DFT results

Crystal & Symmetry & System & Functional & Calculated band gap [eV] & observed \\
\hline
HfZrTi2O8 & Pm & - & GLLB-SC & 4.9 & - \\
SnGe2N4 & P2_1/m & ε_biax = -1.5% in the (100) plane & PBE0@PBE & 3.3 & - \\
Cs3CoBr5 & I4/mcm & antiferromagnetic order between adjacent (101) planes & PBEsol+U & 2.6 & - \\
In4Sb3P & P-43m & uniaxial strain ∥ [110]: -1.5% & DFT (LDA) & 0.0 & - \\
33R-SiC & R3m & -3% uniaxial strain along [1-100], other dimensions held & GFN1-xTB (tight binding) & 2.0 & unstrained SiC (33R, R3m): band gap = 3.0 eV \\
rhombohedral GaLaO3 & - & - & HSE06@PBE & 4.9 & GaLaO3 (orthorhombic perovskite, Pnma): band gap = 4.4 eV \\
GeSn4S2Te3 & I4mm & at 1 gigapascals & WC & 0.0 & - \\
Ca3SO6 & P2_1/m & lattice parameters set to Pb3SO6 values & DFT (LDA) & 2.1 & - \\